crystal, case, theory, remark, result
interstitial carbon impurity just beneath the (100) face of iridium, "C areal density 1.7 nm⁻², energetically preferred site between 2.15 and 4.3 Å deep", rev-vdW-DF2, "this method missed its lab check on pure metals; the real surface reconstructs, unlike this one", "absorption energy (C taken from gaseous CH4 minus 2 H2, negative if exothermic) 3.37 eV; energy relative to C on the surface 2.47 eV"
subsurface O_i beneath Al/Sc-terminated Al3Sc(111), "O areal density 1.1 nm⁻², energetically preferred site between 2.15 and 4.3 Å deep", BEEF-vdW on rescaled rev-vdW-DF2 geometries, the same calculation in rev-vdW-DF2 missed its lab check on pure metals, "absorption energy (O taken from gaseous H2O minus H2, negative if exothermic) -0.59 eV; energy relative to O on the surface 1.57 eV"
interstitial oxygen impurity just beneath the (110) face of tungsten, "O areal density 1.8 nm⁻², energetically preferred site between 2.15 and 4.3 Å deep", r2SCAN+rVV10 on rescaled rev-vdW-DF2 geometries, the same calculation in rev-vdW-DF2 missed its lab check on pure metals, "absorption energy (O taken from gaseous H2O minus H2, negative if exothermic) 3.07 eV; energy relative to O on the surface 5.08 eV"
subsurface interstitial B under the Ni/Si-terminated NiSi(111) surface, "axes b < a < c, 1.3 B atoms/nm², most stable site 2.15 to 4.3 Å deep", rev-vdW-DF2, this method missed its lab check on pure metals, "absorption energy (B taken from gaseous BH3 minus 3/2 H2, negative if exothermic) 0.64 eV; energy relative to B on the surface 1.66 eV"
boron interstitial in the subsurface region of RuAl(100) (Al-terminated), "1.4 B/nm², most stable site at depth ≤ 2.15 Å", rev-vdW-DF2, "this method missed its lab check on pure metals; metastable, as a structure with a displaced host atom lies lower", "absorption energy (B taken from gaseous BH3 minus 3/2 H2, negative if exothermic) 0.33 eV; energy relative to B on the surface -0.26 eV"
interstitial nitrogen impurity just beneath the (110) face of molybdenum, "N areal density 1.8 nm⁻², energetically preferred site between 2.15 and 4.3 Å deep", BEEF-vdW on rescaled rev-vdW-DF2 geometries, the same calculation in rev-vdW-DF2 missed its lab check on pure metals, "absorption energy (N taken from gaseous NH3 minus 3/2 H2, negative if exothermic) 1.39 eV; energy relative to N on the surface 2.24 eV"
boron interstitial in the subsurface region of TaSi2(10-12) (Si-terminated), "B areal density 1.0 nm⁻², energetically preferred site between 2.15 and 4.3 Å deep", rev-vdW-DF2, this method missed its lab check on pure metals, "absorption energy (B taken from gaseous BH3 minus 3/2 H2, negative if exothermic) -0.31 eV; energy relative to B on the surface 0.68 eV"
interstitial boron impurity just beneath the (0001) face of ruthenium, "B areal density 1.7 nm⁻², energetically preferred site between 2.15 and 4.3 Å deep", rev-vdW-DF2, this method missed its lab check on pure metals, "absorption energy (B taken from gaseous BH3 minus 3/2 H2, negative if exothermic) 0.14 eV; energy relative to B on the surface 1.25 eV"
interstitial oxygen impurity just beneath the (111) face of platinum, "2.1 O/nm², most stable site at depth ≤ 2.15 Å", r2SCAN+rVV10 on rescaled rev-vdW-DF2 geometries, the same calculation in rev-vdW-DF2 missed its lab check on pure metals, "absorption energy (O taken from gaseous H2O minus H2, negative if exothermic) 3.76 eV; energy relative to O on the surface 2.70 eV"
N absorbed interstitially just under the Si-terminated (111) surface of TiSi2 (C54), "axes a < b < c, 1.5 N atoms/nm², most stable site up to 2.15 Å deep", rev-vdW-DF2, this method missed its lab check on pure metals; the clean surface is partly reconstructed, "absorption energy (N taken from gaseous NH3 minus 3/2 H2, negative if exothermic) 0.22 eV; energy relative to N on the surface 0.69 eV"
subsurface interstitial N under the Rh(111) surface, "1.8 N atoms/nm², most stable site up to 2.15 Å deep", rev-vdW-DF2, this method missed its lab check on pure metals, "absorption energy (N taken from gaseous NH3 minus 3/2 H2, negative if exothermic) 1.69 eV; energy relative to N on the surface 1.36 eV"
nitrogen interstitial in the subsurface region of ZrSi2(021) (Si-terminated), "axes c < a < b, 1.6 N atoms/nm², most stable site up to 2.58 Å deep", BEEF-vdW on rescaled rev-vdW-DF2 geometries, the same calculation in rev-vdW-DF2 missed its lab check on pure metals; a host atom moved far off its site, "absorption energy (N taken from gaseous NH3 minus 3/2 H2, negative if exothermic) 0.96 eV; energy relative to N on the surface 1.09 eV"
hydrogen interstitial in the subsurface region of NiSi2(111) (Si-terminated), "H areal density 2.0 nm⁻², energetically preferred site between 2.58 and 5.16 Å deep", BEEF-vdW on rescaled rev-vdW-DF2 geometries, the same calculation in rev-vdW-DF2 missed its lab check on pure metals, "absorption energy (H taken from gaseous ½ H2, negative if exothermic) 1.65 eV; energy relative to H on the surface 1.91 eV"
hydrogen interstitial in the subsurface region of PtSi(011) (Si-terminated), "axes b < a < c, 1.3 H atoms/nm², most stable site up to 2.37 Å deep", RPBE on rescaled rev-vdW-DF2 geometries, the same calculation in rev-vdW-DF2 missed its lab check on pure metals; a host atom moved far off its site, "absorption energy (H taken from gaseous ½ H2, negative if exothermic) 0.99 eV"
sulfur interstitial in the subsurface region of CoSi2(111) (Si-terminated), "2.0 S/nm², most stable site at depth ≤ 2.58 Å", BEEF-vdW on rescaled rev-vdW-DF2 geometries, "the same calculation in rev-vdW-DF2 missed its lab check on pure metals; the thin clean slab is slightly more stable with its upper planes slid; metastable, as a structure with a displaced host atom lies over 1 eV lower", "absorption energy (S taken from gaseous H2S minus H2, negative if exothermic) 3.37 eV; energy relative to S on the surface 4.37 eV"
subsurface interstitial N under the Si-terminated tetragonal MoSi2(112) surface, "1.2 N atoms/nm², most stable site 2.15 to 4.3 Å deep", r2SCAN+rVV10 on rescaled rev-vdW-DF2 geometries, the same calculation in rev-vdW-DF2 missed its lab check on pure metals, "absorption energy (N taken from gaseous NH3 minus 3/2 H2, negative if exothermic) 3.09 eV; energy relative to N on the surface 3.11 eV"